At the rVV10 level, a nanosheet of ScGe2Sb3Te8 [No. 8] (number of layers: 1) shows an E_form of -0.06 eV atom⁻¹.